First-principles data

With r2SCAN + SOC, we obtain for electrons in WO3 (space group P4/nmm) (remark: The undoped crystal's own electrons and holes change the coefficient by 10 μV/K or more up to 10¹⁸ per cm³ at 900 K, and the second set's often at heavier doping and lower temperature too. Those values hang on the gap, and on giving electrons and holes the same relaxation time. r2SCAN usually makes a gap too narrow. HSE06 gives these bands a gap of 1.70 eV) a Seebeck coefficient S at T = 300 K and doping concentration 1e+18 cm⁻³ of -497 μV/K, a Seebeck coefficient S at T = 300 K and doping concentration 1e+19 cm⁻³ of -301 μV/K, a Seebeck coefficient S at T = 300 K and doping concentration 1e+20 cm⁻³ of -117 μV/K and a Seebeck coefficient S at T = 300 K and doping concentration 1e+21 cm⁻³ of -15 μV/K.

Calculations on conduction-band electrons in monoclinic Ag2Ga2Te3S (space group C2) with HSE06 + SOC yield a highest power factor normalised by the relaxation time at 600 K with a Seebeck coefficient of magnitude no less than 100 microvolts per K of 3.7 ×10¹⁰ W/(m K² s) and a highest power factor normalised by the relaxation time at 900 K with a Seebeck coefficient of magnitude no less than 100 microvolts per K of 7.9 ×10¹⁰ W/(m K² s).

With r2SCAN+U, we obtain for monoclinic Cr4OF11 (space group C2) (at a temperature of 600 K) a lattice thermal conductivity along the a axis of 7.7 W/m-K, a κ_L,b of 6.0 W/m-K and a lattice thermal conductivity κ_l in the c direction of 5.6 W/m-K.

Calculations on cubic EuIrP (space group P2_13) with r2SCAN yield a formation energy from the elements of -1.2 eV per atom.

With r2SCAN, we obtain for orthorhombic Ba2Nb2O7 (space group Cmc2_1) a maximum TSM electromechanical coupling k² of 17.4 %, a maximum clamped-film piezoelectric constant e_31,f of 4.16 C/m² and an energy-harvesting figure of merit FOM_max of 40.2 GPa.

Calculations on Zr3Fe2Si3 (space group Cmcm) with r2SCAN yield a linear strain along a (%) per 1% increase in volume of 0.28, a relative change in lattice constant b (%) for a volume expansion of 1% of 0.39 and a % change in c per 1% change in cell volume of 0.33.

Calculations on holes in BaZnCl4 (space group Pbcn) with HSE06 + SOC yield a Seebeck coefficient S at T = 900 K and doping concentration 1e+18 cm⁻³ of 797 μV/K, a Seebeck coefficient S at T = 900 K and doping concentration 1e+19 cm⁻³ of 599 μV/K, a Seebeck coefficient S at T = 900 K and doping concentration 1e+20 cm⁻³ of 402 μV/K and a Seebeck coefficient S at T = 900 K and doping concentration 1e+21 cm⁻³ of 214 μV/K.

With r2SCAN+U, we obtain for CeOCl (space group P4/nmm) a one-dimensional rms displacement of Ce atoms at 0 K of 0.033 Å, a one-dimensional rms displacement of O atoms at 0 K of 0.056 Å and a one-dimensional rms displacement of Cl atoms at 0 K of 0.058 Å.